* RuSi [Pm-3m], in shear on (110) along [1-11], other stresses relaxed: DFT-r2SCAN (remark: this method missed its lab check; in r2SCAN an instability sets in before the peak) τ_ideal (true shear stress, first peak) 19.0 GPa, ideal-strength-to-shear-modulus ratio 0.148